formula & system & method & remark & initial-state contribution to the Zr 3d5/2 core-level shift relative to the substrate peak [eV] \\
\hline
hydroxylated monoclinic ZrO2(-111), with 4.5 bridging OH per nm² & surface Zr atom (bonded to 6 O; 1.3 Å below the adsorbate-free surface's top heavy atom) beside intact adsorbed GaMe3, coverage 0.75 per nm² & r2SCAN ΔSCF on r2SCAN+rVV10 geometries & its lab check passed, but had no case like this; a bond of the surface opens; less sure for a transition metal in a compound & 0.32 \\